Relaxed structures from a DFT study of the Se vacancy at the perfect screw dislocation in ZnSe (F-43m)

They can include metastable forms and reference structures, such as a clean host or a free molecule. Learned potentials proposed many of the starting structures, and made any amorphous part.

The defect in the dipole's cell (Se287Zn288, charge -1, net moment 1 μB), relaxed in r2SCAN:
575
Lattice="21.2817 -19.6264 2.0022 20.5827 19.6264 -2.0039 0 0 16.0278" pbc="T T T"
Zn 30.06 10.212 -0.961
Se 13.781 9.357 -0.818
Se 27.735 9.418 -0.765
Zn 13.802 6.901 -0.698
Se 25.43 6.16 -0.567
Se 20.757 9.392 -0.562
Zn 16.102 10.162 -0.649
Zn 23.069 10.227 -0.594
Se 16.096 12.611 -0.647
Zn 25.376 13.511 -0.624
Se 18.459 6.095 -0.524
Zn 20.768 6.936 -0.494
Se 23.061 12.685 -0.54
Zn 18.401 13.448 -0.533
Se 18.384 15.898 -0.39
Zn 20.678 16.744 -0.353
Zn 18.489 3.641 -0.343
Se 20.592 19.193 -0.086
Se 20.981 -0.429 0.047
Zn 23.274 0.427 0.02
Se 27.832 -0.391 0.104
Zn 16.349 0.35 0.055
Se 14.085 -0.509 0.155
Zn 21.047 -2.877 0.318
Se 5.656 2.919 0.315
Se 25.717 -3.641 0.416
Zn 14.107 -2.931 0.537
Zn 28.057 -2.852 0.518
Zn 35.897 3.578 0.451
Se 33.604 2.72 0.647
Zn 7.926 3.799 0.59
Se 7.96 6.227 0.716
Se 30.397 -6.93 0.8
Zn 11.803 -6.179 0.908
Se 11.8 -3.738 0.933
Zn 31.251 6.919 0.903
Se 32.728 -3.726 1.048
Se 10.29 9.4 0.954
Se 31.231 9.381 1.01
Zn 32.731 -6.159 1.063
Zn 10.307 6.948 1.057
Se 9.468 -6.953 1.161
Se 28.903 6.207 1.227
Zn 12.62 10.185 1.165
Se 12.677 2.733 1.316
Zn 28.871 3.776 1.346
Se 14.963 6.065 1.344
Zn 26.568 10.241 1.262
Se 26.56 12.703 1.349
Zn 14.926 13.426 1.349
Zn 7.097 -2.86 1.436
Zn 35.032 -2.927 1.449
Zn 24.259 6.968 1.44
Se 17.27 9.351 1.372
Se 24.249 9.424 1.397
Zn 19.581 10.189 1.439
Se 4.769 -3.653 1.547
Zn 14.982 3.595 1.526
Se 21.949 6.132 1.515
Zn 17.279 6.894 1.46
Se 19.572 12.644 1.472
Zn 21.88 13.482 1.478
Se 26.598 2.91 1.628
Se 21.853 15.937 1.633
Se 19.681 2.831 1.689
Zn 21.98 3.68 1.69
Se 35.017 -0.512 1.846
Se 6.879 -0.381 1.833
Zn 37.273 0.345 1.93
Zn 2.285 0.431 1.921
Zn 19.808 0.388 2.024
Se 17.526 -0.469 2.078
Se 24.405 -0.397 2.075
Zn 12.791 0.291 2.062
Zn 26.67 0.487 2.062
Se 20.01 -16.797 2.276
Zn 22.298 -15.938 2.266
Se 22.219 -3.685 2.345
Zn 8.984 0.633 2.261
Zn 4.478 3.743 2.332
Se 22.282 -13.488 2.445
Zn 17.573 -2.916 2.359
Zn 24.528 -2.846 2.386
Se 37.117 2.78 2.399
Zn 17.62 -12.739 2.515
Zn 24.582 -12.635 2.506
Zn 19.93 -9.436 2.534
Se 19.931 -6.983 2.508
Zn 22.238 -6.137 2.493
Se 15.278 -3.762 2.531
Se 15.315 -13.579 2.633
Se 17.624 -10.281 2.606
Se 24.587 -10.186 2.56
Se 26.903 -6.896 2.61
Zn 15.286 -6.207 2.634
Se 29.237 -3.63 2.598
Se 9.136 3.008 2.62
Zn 26.898 -9.344 2.685
Zn 32.453 3.608 2.749
Zn 12.975 -9.463 2.81
Zn 29.233 -6.085 2.767
Se 31.715 -0.46 2.801
Se 12.97 -7.011 2.882
Se 32.411 6.077 2.865
Zn 10.65 -2.858 2.965
Zn 31.575 -2.854 3.03
Se 33.891 -6.996 3.105
Se 11.474 6.097 3.111
Zn 30.063 10.22 3.05
Zn 8.303 -6.107 3.203
Se 10.78 -0.456 3.214
Zn 11.523 3.637 3.224
Se 13.777 9.364 3.209
Se 30.073 3.002 3.332
Zn 13.801 6.906 3.316
Zn 27.732 6.996 3.261
Se 27.731 9.447 3.256
Se 8.305 -3.639 3.377
Se 20.762 9.387 3.441
Zn 16.1 10.165 3.362
Zn 23.075 10.222 3.411
Se 16.089 12.615 3.369
Zn 25.38 13.506 3.379
Se 36.198 -3.761 3.465
Se 18.464 6.092 3.481
Se 25.421 6.175 3.451
Zn 20.774 6.931 3.511
Se 23.066 12.68 3.463
Zn 18.396 13.45 3.479
Zn 3.575 -2.853 3.586
Zn 38.487 -2.917 3.628
Se 16.194 2.786 3.581
Zn 25.434 3.728 3.631
Se 18.37 15.901 3.627
Se 23.144 2.87 3.72
Zn 18.495 3.637 3.665
Zn 20.666 16.746 3.659
Zn 29.923 0.636 3.756
Se 38.437 -0.472 3.917
Se 3.444 -0.4 3.898
Zn 33.713 0.307 3.938
Zn 5.701 0.496 3.888
Se 20.568 19.193 3.945
Zn 40.709 0.388 3.953
Se 20.963 -0.432 4.061
Se 27.814 -0.38 4.126
Zn 16.355 0.349 4.061
Zn 23.247 0.428 4.055
Se 23.48 -16.753 4.248
Se 14.089 -0.508 4.161
Zn 18.823 -15.988 4.314
Zn 21.043 -2.879 4.329
Se 5.654 2.921 4.325
Se 18.743 -3.728 4.374
Se 25.707 -3.641 4.427
Se 18.806 -13.535 4.497
Se 25.759 -13.44 4.511
Zn 21.107 -12.686 4.461
Se 21.107 -10.233 4.534
Se 23.412 -6.934 4.51
Zn 18.76 -6.178 4.511
Zn 14.109 -2.93 4.543
Zn 28.041 -2.845 4.549
Zn 35.896 3.577 4.456
Zn 16.455 -9.471 4.625
Zn 23.413 -9.385 4.558
Se 16.454 -7.019 4.628
Zn 25.725 -6.093 4.591
Zn 7.924 3.804 4.599
Zn 14.15 -12.748 4.67
Zn 28.062 -12.598 4.701
Se 28.069 -10.156 4.709
Se 33.6 2.729 4.671
Se 7.961 6.233 4.726
Se 14.141 -10.29 4.788
Se 30.393 -6.93 4.813
Zn 30.402 -9.379 4.924
Zn 11.806 -6.175 4.916
Se 11.802 -3.735 4.94
Zn 31.243 6.92 4.919
Se 10.29 9.413 4.966
Se 31.23 9.382 5.019
Zn 32.726 -6.155 5.083
Se 32.719 -3.723 5.07
Zn 10.308 6.957 5.066
Se 9.47 -6.946 5.169
Se 28.903 6.195 5.246
Zn 12.611 10.222 5.185
Se 12.678 2.732 5.323
Se 14.967 6.059 5.349
Zn 26.563 10.255 5.285
Zn 7.1 -2.861 5.441
Zn 28.892 3.754 5.407
Se 17.275 9.348 5.376
Se 24.247 9.428 5.409
Zn 19.586 10.186 5.442
Se 26.559 12.713 5.361
Zn 14.916 13.436 5.363
Se 4.773 -3.656 5.55
Zn 35.021 -2.929 5.461
Zn 14.984 3.591 5.531
Se 21.947 6.133 5.527
Zn 17.283 6.892 5.464
Zn 24.255 6.972 5.464
Se 19.58 12.64 5.472
Zn 21.887 13.479 5.48
Se 26.597 2.917 5.645
Se 21.86 15.935 5.632
Se 19.682 2.831 5.702
Zn 21.982 3.681 5.713
Se 35 -0.511 5.843
Se 6.883 -0.381 5.837
Zn 37.258 0.345 5.945
Zn 2.266 0.43 5.938
Zn 19.809 0.388 6.046
Se 17.526 -0.469 6.089
Se 24.407 -0.392 6.09
Zn 12.792 0.291 6.069
Zn 26.684 0.498 6.104
Se 20.017 -16.795 6.286
Zn 22.304 -15.935 6.274
Zn 8.987 0.635 6.264
Zn 4.475 3.747 6.341
Se 22.217 -3.684 6.354
Zn 17.573 -2.915 6.369
Zn 24.526 -2.838 6.402
Se 37.117 2.782 6.403
Se 22.287 -13.486 6.453
Zn 17.622 -12.738 6.522
Zn 24.586 -12.632 6.514
Zn 19.932 -9.435 6.542
Se 19.932 -6.982 6.516
Zn 22.239 -6.135 6.503
Se 15.278 -3.761 6.539
Se 15.317 -13.579 6.64
Se 17.625 -10.281 6.614
Se 24.59 -10.183 6.568
Se 26.902 -6.892 6.617
Zn 15.285 -6.206 6.643
Se 29.234 -3.614 6.609
Se 9.138 3.01 6.626
Zn 26.901 -9.339 6.692
Zn 12.974 -9.461 6.82
Zn 29.227 -6.06 6.771
Zn 32.376 3.595 6.795
Se 12.97 -7.01 6.891
Se 31.634 -0.418 6.863
Se 32.408 6.069 6.873
Zn 10.651 -2.856 6.973
Zn 31.585 -2.808 7.043
Se 33.867 -6.95 7.147
Se 11.475 6.098 7.116
Zn 30.062 10.218 7.061
Zn 8.305 -6.104 7.212
Se 10.781 -0.455 7.221
Zn 11.524 3.638 7.229
Se 13.785 9.358 7.203
Se 30.071 2.861 7.332
Zn 13.804 6.902 7.318
Zn 27.737 6.988 7.277
Se 27.731 9.442 7.268
Se 8.307 -3.637 7.384
Se 20.761 9.389 7.449
Zn 16.106 10.165 7.365
Zn 23.072 10.227 7.42
Se 16.101 12.614 7.367
Zn 25.379 13.512 7.39
Se 36.174 -3.75 7.487
Se 18.462 6.092 7.489
Se 25.425 6.168 7.466
Zn 20.77 6.934 7.52
Se 23.065 12.684 7.471
Zn 18.406 13.448 7.478
Zn 3.58 -2.856 7.588
Zn 38.465 -2.909 7.644
Se 16.192 2.785 7.589
Se 18.382 15.896 7.619
Se 23.156 2.871 7.737
Zn 18.491 3.638 7.672
Zn 25.457 3.716 7.668
Zn 20.676 16.741 7.658
Se 3.452 -0.402 7.898
Zn 33.695 0.261 7.911
Zn 5.707 0.498 7.891
Se 20.584 19.19 7.928
Se 38.358 -0.471 7.969
Zn 40.647 0.38 7.98
Se 20.979 -0.427 8.076
Se 27.81 -0.38 8.131
Zn 16.351 0.348 8.069
Zn 23.273 0.429 8.083
Se 14.086 -0.509 8.169
Se 23.475 -16.752 8.261
Zn 18.822 -15.987 8.32
Zn 21.044 -2.875 8.339
Se 5.655 2.922 8.331
Se 18.745 -3.726 8.382
Se 25.706 -3.643 8.435
Zn 30.073 0.483 8.389
Se 18.808 -13.534 8.503
Se 25.761 -13.436 8.52
Zn 21.108 -12.685 8.468
Se 21.109 -10.233 8.542
Se 23.416 -6.933 8.519
Zn 18.76 -6.177 8.519
Zn 35.891 3.58 8.456
Zn 16.453 -9.473 8.633
Zn 23.416 -9.383 8.566
Se 16.455 -7.02 8.636
Zn 25.728 -6.087 8.601
Zn 14.109 -2.931 8.552
Zn 28.032 -2.812 8.564
Zn 7.925 3.806 8.604
Zn 14.144 -12.755 8.677
Zn 28.063 -12.586 8.71
Se 28.075 -10.143 8.718
Se 33.611 2.717 8.662
Se 7.962 6.234 8.73
Se 14.14 -10.294 8.794
Se 30.392 -6.898 8.82
Zn 30.405 -9.352 8.933
Zn 11.805 -6.176 8.925
Se 11.801 -3.736 8.948
Zn 31.244 6.912 8.921
Se 10.293 9.414 8.966
Se 31.231 9.376 9.027
Zn 32.693 -6.049 9.12
Zn 10.309 6.958 9.07
Se 9.47 -6.948 9.178
Se 32.65 -3.59 9.154
Zn 12.619 10.208 9.173
Se 12.677 2.731 9.329
Zn 28.955 3.717 9.348
Se 28.914 6.168 9.25
Zn 26.562 10.254 9.291
Zn 7.101 -2.86 9.448
Se 14.967 6.059 9.354
Se 17.275 9.349 9.382
Se 24.244 9.432 9.417
Zn 19.585 10.188 9.449
Se 26.558 12.713 9.37
Zn 14.932 13.444 9.357
Zn 34.987 -2.905 9.475
Zn 14.983 3.591 9.538
Se 21.944 6.136 9.534
Zn 17.281 6.893 9.471
Zn 24.252 6.976 9.467
Se 19.579 12.642 9.48
Zn 21.886 13.481 9.489
Se 4.774 -3.653 9.557
Se 21.861 15.936 9.639
Se 19.678 2.832 9.708
Se 26.643 2.887 9.658
Zn 21.976 3.683 9.715
Se 6.884 -0.38 9.842
Se 34.793 -0.514 9.944
Zn 2.278 0.431 9.933
Zn 37.095 0.326 9.998
Zn 19.803 0.389 10.048
Se 17.523 -0.47 10.095
Se 24.447 -0.384 10.118
Zn 12.791 0.29 10.076
Zn 26.765 0.436 10.166
Se 20 -16.799 10.299
Zn 22.291 -15.938 10.285
Zn 8.988 0.636 10.27
Zn 4.476 3.747 10.346
Se 22.221 -3.681 10.362
Zn 17.572 -2.917 10.376
Zn 24.529 -2.829 10.405
Se 37.08 2.768 10.419
Se 22.285 -13.486 10.462
Zn 17.622 -12.739 10.528
Zn 24.585 -12.624 10.522
Zn 19.932 -9.435 10.549
Se 19.934 -6.981 10.524
Zn 22.241 -6.132 10.509
Se 15.278 -3.764 10.547
Se 15.318 -13.579 10.645
Se 17.626 -10.282 10.621
Se 24.601 -10.172 10.576
Se 26.937 -6.857 10.623
Se 29.314 -3.514 10.599
Se 9.138 3.01 10.631
Zn 26.914 -9.31 10.699
Zn 15.284 -6.209 10.65
Zn 12.974 -9.467 10.827
Zn 29.265 -5.977 10.778
Zn 32.426 3.595 10.762
Se 12.97 -7.014 10.898
Se 32.415 6.059 10.878
Zn 10.65 -2.856 10.98
Zn 30.599 0.167 10.981
Se 33.894 -6.968 11.105
Zn 31.622 -2.281 11.073
Se 11.475 6.098 11.12
Zn 30.061 10.215 11.065
Zn 8.303 -6.105 11.22
Se 10.78 -0.455 11.229
Se 30.156 2.734 11.25
Zn 11.523 3.638 11.236
Se 13.784 9.358 11.203
Zn 13.804 6.902 11.323
Zn 27.739 6.98 11.263
Se 27.731 9.435 11.271
Se 8.306 -3.637 11.392
Zn 16.105 10.166 11.369
Zn 23.07 10.228 11.428
Se 16.099 12.614 11.37
Zn 25.377 13.512 11.398
Se 36.196 -3.747 11.472
Se 18.46 6.093 11.496
Se 25.423 6.169 11.464
Zn 20.768 6.936 11.526
Se 20.759 9.391 11.457
Se 23.063 12.685 11.48
Zn 18.405 13.448 11.486
Zn 3.581 -2.854 11.595
Zn 38.485 -2.919 11.637
Se 16.191 2.785 11.596
Zn 25.455 3.716 11.621
Se 18.385 15.898 11.626
Se 23.153 2.874 11.735
Zn 18.489 3.639 11.679
Zn 20.679 16.744 11.664
Se 38.407 -0.476 11.91
Se 3.452 -0.4 11.902
Zn 5.708 0.497 11.896
Se 20.586 19.193 11.927
Zn 40.684 0.385 11.954
Se 20.968 -0.429 12.079
Se 28.129 -0.317 12.108
Zn 33.227 0.032 12.076
Zn 16.35 0.348 12.075
Zn 23.254 0.429 12.067
Se 14.086 -0.51 12.176
Se 23.477 -16.753 12.264
Zn 18.795 -16.005 12.333
Zn 21.044 -2.877 12.344
Se 5.656 2.921 12.336
Se 18.744 -3.728 12.39
Se 25.731 -3.626 12.433
Se 18.796 -13.547 12.512
Se 25.761 -13.436 12.525
Zn 21.098 -12.691 12.475
Se 21.108 -10.236 12.547
Se 23.426 -6.928 12.522
Zn 18.759 -6.179 12.525
Zn 28.038 -2.741 12.5
Zn 35.834 3.511 12.473
Zn 16.452 -9.476 12.64
Zn 23.416 -9.381 12.57
Se 16.454 -7.023 12.643
Zn 25.741 -6.077 12.598
Zn 14.107 -2.932 12.558
Zn 7.926 3.804 12.61
Zn 14.149 -12.762 12.687
Zn 28.064 -12.587 12.714
Se 28.076 -10.143 12.722
Se 33.538 2.621 12.676
Se 7.961 6.232 12.736
Se 14.14 -10.301 12.803
Se 30.403 -6.9 12.814
Zn 30.408 -9.354 12.931
Zn 11.803 -6.178 12.931
Zn 31.242 6.903 12.919
Se 11.8 -3.738 12.955
Se 32.726 -3.639 13.009
Se 10.291 9.41 12.969
Se 31.227 9.367 13.03
Zn 32.722 -6.086 13.054
Zn 10.308 6.956 13.075
Se 9.468 -6.95 13.185
Zn 28.952 3.64 13.245
Se 28.921 6.114 13.213
Zn 12.617 10.207 13.174
Se 12.677 2.731 13.336
Zn 26.562 10.251 13.293
Se 14.965 6.059 13.361
Se 17.272 9.35 13.389
Se 24.244 9.429 13.423
Se 26.557 12.71 13.376
Zn 14.926 13.427 13.365
Zn 7.1 -2.86 13.456
Zn 35.032 -2.918 13.488
Zn 14.982 3.591 13.545
Se 21.943 6.137 13.54
Zn 17.28 6.894 13.478
Zn 24.252 6.972 13.466
Zn 19.582 10.188 13.458
Se 19.577 12.643 13.489
Zn 21.883 13.482 13.497
Se 4.772 -3.652 13.565
Se 26.633 2.885 13.625
Se 21.859 15.937 13.648
Se 19.678 2.833 13.713
Zn 21.976 3.685 13.713
Se 34.982 -0.504 13.824
Se 6.884 -0.38 13.849
Zn 37.243 0.342 13.936
Zn 2.28 0.43 13.938
Zn 26.764 0.442 13.978
Se 17.521 -0.469 14.103
Se 24.459 -0.392 14.08
Zn 12.79 0.289 14.082
Zn 19.801 0.39 14.053
Se 20.004 -16.8 14.3
Zn 22.293 -15.94 14.288
Zn 8.989 0.634 14.276
Se 22.227 -3.683 14.365
Zn 17.571 -2.916 14.382
Zn 24.537 -2.838 14.399
Se 37.1 2.774 14.419
Zn 4.476 3.743 14.352
Se 22.281 -13.49 14.467
Zn 17.599 -12.762 14.535
Zn 24.581 -12.633 14.527
Se 19.933 -6.987 14.528
Zn 22.241 -6.136 14.511
Se 17.618 -10.298 14.626
Se 24.59 -10.184 14.581
Zn 19.925 -9.443 14.553
Se 26.909 -6.891 14.629
Se 15.277 -3.764 14.553
Se 29.242 -3.617 14.593
Se 9.138 3.009 14.638
Se 15.295 -13.624 14.656
Zn 26.901 -9.339 14.705
Zn 15.283 -6.21 14.656
Zn 32.455 3.593 14.738
Zn 12.971 -9.47 14.832
Zn 29.235 -6.064 14.783
Se 31.75 -0.467 14.79
Se 12.968 -7.017 14.903
Se 32.41 6.066 14.883
Zn 10.649 -2.858 14.987
Zn 31.586 -2.87 15.026
Se 33.885 -6.969 15.097
Se 11.474 6.096 15.127
Zn 8.302 -6.105 15.226
Se 10.78 -0.457 15.235
Zn 11.523 3.636 15.242
Zn 27.75 6.955 15.236
Se 30.074 3 15.335
Se 8.304 -3.638 15.4
Se 36.208 -3.762 15.486
Zn 3.579 -2.854 15.604
Zn 38.494 -2.915 15.645
Zn 29.908 0.638 15.64
Se 16.19 2.787 15.604
Zn 25.456 3.708 15.613
Se 23.156 2.869 15.732
Se 38.429 -0.472 15.92
Se 3.452 -0.4 15.909
Zn 33.764 0.279 15.94
Zn 5.709 0.495 15.904
Zn 40.703 0.387 15.964
Se 23.477 -16.754 16.269
Zn 18.807 -15.993 16.334
Se 18.747 -3.727 16.394
Se 18.799 -13.539 16.517
Se 25.758 -13.441 16.531
Zn 21.101 -12.689 16.48
Se 23.415 -6.935 16.53
Zn 18.761 -6.179 16.529
Se 21.105 -10.236 16.554
Zn 16.453 -9.476 16.643
Zn 23.412 -9.386 16.577
Se 16.455 -7.022 16.648
Zn 25.728 -6.093 16.608
Zn 14.146 -12.758 16.686
Zn 28.061 -12.598 16.722
Se 28.07 -10.156 16.73
Se 14.14 -10.297 16.807
Zn 30.403 -9.38 16.942
